surface-hydroxylated α-Al₂O₃(0001) with bridge-bonded OH at an areal density of 15.3 nm⁻², band of the antisymmetric Al-O stretch of O bonded to three Al (one mode per cell) at the reacting site after the step O-SiMe3* + AlMe3 → O-AlMe2* + SiMe4 (earlier: SiMe3(NMe2) binds at O-H and loses NMe2 as HNMe2), cell covering 1.4 square nanometres by rev-vdW-DF2 (remark: such values missed their lab check in r2SCAN+rVV10; the product may have lower forms) → harmonic wavenumber 758 cm-1
Sr/W co-substituted Pca2₁ HfO₂ (Sr on 6.25% of cation sites, W on 6.25% of cation sites), relaxed lattice parameters and positions (zero stress), one Hf₂₈Sr₂W₂O₆₄ SQS, no configurational averaging by DFT-PBEsol (remark: not checked against measurements) → calculated band gap (counting any defect levels) 2.52 eV